DFT results

tetragonal W₂Ir₃Ga (space group P4/mmm) by r2SCAN → stiffness matrix element C11 634 GPa, stiffness matrix element C12 123 GPa, stiffness matrix element C13 217 GPa, stiffness matrix element C33 443 GPa, stiffness matrix element C44 170 GPa, stiffness matrix element C66 115 GPa
monoclinic Ca₈P₂N₃ (space group C2/m) by r2SCAN → stiffness matrix element C11 109 GPa, stiffness matrix element C12 20.6 GPa, stiffness matrix element C13 31.0 GPa, stiffness matrix element C22 83.2 GPa, stiffness matrix element C23 39.3 GPa, stiffness matrix element C33 88.5 GPa
monoclinic Sc₈PtCu₂ (space group C2/m) by r2SCAN → stiffness matrix element C11 125 GPa, stiffness matrix element C12 49.4 GPa, stiffness matrix element C13 59.4 GPa, stiffness matrix element C22 134 GPa, stiffness matrix element C23 53.5 GPa, stiffness matrix element C33 132 GPa
LaHo3S6 (space group P21/m) by r2SCAN → stiffness matrix element C46 -1.1 GPa
C5H6FN3O3 (space group P21/m) by r²SCAN+rVV10 → stiffness matrix element C44 0.7 GPa, stiffness matrix element C55 17.7 GPa, stiffness matrix element C66 2.7 GPa, stiffness matrix element C15 -12.4 GPa, stiffness matrix element C25 -1.1 GPa, stiffness matrix element C35 -15.3 GPa
tetragonal CrRh₆Pt (space group P4/mmm) by r2SCAN → stiffness matrix element C11 390 GPa, stiffness matrix element C12 189 GPa, stiffness matrix element C13 175 GPa, stiffness matrix element C33 394 GPa, stiffness matrix element C44 175 GPa, stiffness matrix element C66 190 GPa
Mg2Ag3Ga (space group P2/m) by r2SCAN → stiffness matrix element C11 133 GPa, stiffness matrix element C12 70.8 GPa, stiffness matrix element C13 27.6 GPa, stiffness matrix element C22 82.0 GPa, stiffness matrix element C23 69.4 GPa, stiffness matrix element C33 121 GPa
ErAl3 (space group Pm-3m) by r2SCAN → stiffness matrix element C11 182 GPa, stiffness matrix element C12 38.3 GPa, stiffness matrix element C44 73.7 GPa
tetragonal CaNi₄As₃ (space group P4/mmm) by r2SCAN → stiffness matrix element C11 199 GPa, stiffness matrix element C12 67.4 GPa, stiffness matrix element C13 80.6 GPa, stiffness matrix element C33 153 GPa, stiffness matrix element C44 49.4 GPa, stiffness matrix element C66 22.4 GPa
monoclinic AgNiF₄ (space group P2₁/c) by r²SCAN+U → stiffness matrix element C44 33.0 GPa, stiffness matrix element C55 31.0 GPa, stiffness matrix element C66 67.6 GPa, stiffness matrix element C15 18.5 GPa, stiffness matrix element C25 -1.7 GPa, stiffness matrix element C35 22.2 GPa
Pr3Mn2Sb3O14 (space group R-3m) by r²SCAN+U → stiffness matrix element C11 280 GPa, stiffness matrix element C12 105 GPa, stiffness matrix element C13 114 GPa, stiffness matrix element C33 280 GPa, stiffness matrix element C44 92.4 GPa, stiffness matrix element C14 7.4 GPa
LiSb3O4Br2 (space group Amm2) by r2SCAN → stiffness matrix element C11 171 GPa, stiffness matrix element C12 19.4 GPa, stiffness matrix element C13 24.1 GPa, stiffness matrix element C22 168 GPa, stiffness matrix element C23 22.8 GPa, stiffness matrix element C33 59.1 GPa
monoclinic Pt₅Ge (space group C2/m) by r2SCAN → stiffness matrix element C46 4.9 GPa
tetragonal Ni₆AlAs (space group P4/mmm) by r2SCAN → stiffness matrix element C11 286 GPa, stiffness matrix element C12 179 GPa, stiffness matrix element C13 156 GPa, stiffness matrix element C33 295 GPa, stiffness matrix element C44 115 GPa, stiffness matrix element C66 124 GPa
monoclinic YPt₂B₂ (space group C2/c) by r2SCAN → stiffness matrix element C46 -1.7 GPa
orthorhombic LaMg₅Ni₂ (space group Immm) by r2SCAN → stiffness matrix element C11 65.4 GPa, stiffness matrix element C12 44.7 GPa, stiffness matrix element C13 44.3 GPa, stiffness matrix element C22 99.1 GPa, stiffness matrix element C23 31.1 GPa, stiffness matrix element C33 86.2 GPa
Na2UTeO7 (space group Ama2) by r2SCAN → stiffness matrix element C44 64.9 GPa, stiffness matrix element C55 40.1 GPa, stiffness matrix element C66 53.8 GPa
monoclinic C₈H₁₂N₆NiO₆ (space group P2₁/c) by r²SCAN+rVV10 → stiffness matrix element C11 37.3 GPa, stiffness matrix element C12 27.0 GPa, stiffness matrix element C13 15.5 GPa, stiffness matrix element C22 51.4 GPa, stiffness matrix element C23 27.1 GPa, stiffness matrix element C33 23.8 GPa
La3Ga8Al3 (space group Immm) by r2SCAN → stiffness matrix element C44 51.4 GPa, stiffness matrix element C55 61.8 GPa, stiffness matrix element C66 60.9 GPa
rhombohedral HfTiCN (space group R3m) by r2SCAN → stiffness matrix element C11 525 GPa, stiffness matrix element C12 132 GPa, stiffness matrix element C13 137 GPa, stiffness matrix element C33 513 GPa, stiffness matrix element C44 197 GPa, stiffness matrix element C14 0.4 GPa
monoclinic BaCuMgF₇ (space group P2₁/c) by r2SCAN → stiffness matrix element C11 93.8 GPa, stiffness matrix element C12 50.6 GPa, stiffness matrix element C13 45.2 GPa, stiffness matrix element C22 106 GPa, stiffness matrix element C23 41.6 GPa, stiffness matrix element C33 130 GPa
PdSnSe4 (space group C2/m) by r²SCAN+rVV10 → stiffness matrix element C11 45.6 GPa, stiffness matrix element C12 23.4 GPa, stiffness matrix element C13 21.0 GPa, stiffness matrix element C22 126 GPa, stiffness matrix element C23 37.8 GPa, stiffness matrix element C33 123 GPa
monoclinic Ti₄Co₂Ni₃ (space group C2/m) by r2SCAN → stiffness matrix element C46 -3.1 GPa
CaYIr4Ge4 (space group P4/mmm) by r2SCAN → stiffness matrix element C11 261 GPa, stiffness matrix element C12 112 GPa, stiffness matrix element C13 89.3 GPa, stiffness matrix element C33 233 GPa, stiffness matrix element C44 72.1 GPa, stiffness matrix element C66 110 GPa